[r2SCAN] monoclinic calcium osmium indium oxide Ca2OsInO6 in No. 14, F_i⁰ center, 40-atom supercell (remark: not the ground state): maximum displacement of a host atom from its unrelaxed position = 0.653 Å
[r2SCAN] tetragonal ZrRhAl2 intermetallic in No. 123, Zr_i⁰ center, 32-atom supercell: maximum displacement of a host atom from its unrelaxed position = 2.080 Å
[r2SCAN] cubic TiIrAl3 intermetallic in No. 221, B_i⁰ center, 30-atom supercell: maximum displacement of a host atom from its unrelaxed position = 0.036 Å
[PBEsol] tetragonal Fe2Na2OSe2 in No. 139, V_Na⁰ center, 35-atom supercell: maximum displacement of a host atom from its unrelaxed position = 0.129 Å